With r²SCAN, we obtain for spinel CuCo2Se4 a compression modulus of 102 GPa.